| crystal | system | method | remark | result |
|---|---|---|---|---|
| anatase TiO2(101) covered with 10.3 F per nm² | reaction Ti* + 4 F* + 2 CH4(g) → Ti vacancy + TiF2(CH3)2(g) + 2 HF(g) at a top Ti atom (originally bonded to 4 O and 2 F), cell area 1.16 nm² | r²SCAN+rVV10 | this method missed its lab check on which materials etch | overall reaction energy, normalised to the number of atoms removed 8.00 eV |
| the transition state of the gas-phase ligand exchange Ga(CH3)3 + BCl3 → Ga(CH3)2Cl + BCl2CH3 | singlet path | ωB97X-D3(BJ) | - | r_B–C (forming bond) 2.38 Å; Mayer bond order of the incipient B···C bond 0.29 |
| polar orthorhombic (Pca21) Hf0.5Zr0.5O2 with Al on 6.25% of the cation sites and compensating vacancies on 1.56% of the O sites | clamped to the polar phase's (111) plane at +1% biaxial strain, in its own lowest orientation, one quasi-random Hf15Zr15Al2O63 cell | r²SCAN+rVV10 | not checked against measurements | minimum pseudocubic lattice parameter 5.032 Å; intermediate pseudocubic lattice constant 5.060 Å; pseudocubic long-axis length 5.269 Å |
| N on O's site in amorphous In-Ga-Zn oxide (In:Ga:Zn = 3:1:1) | at an O site originally bonded to Ga at 1.83 Å, In at 2.07 Å, In at 2.20 Å | DFT-r2SCAN | a learned potential made the glass; not checked against measurements, and a related check on crystals missed; a single hole may be bound too weakly; one site in one model; in a larger cell the conduction band may take its electrons | correlation energy U including structural relaxation 0.60 eV |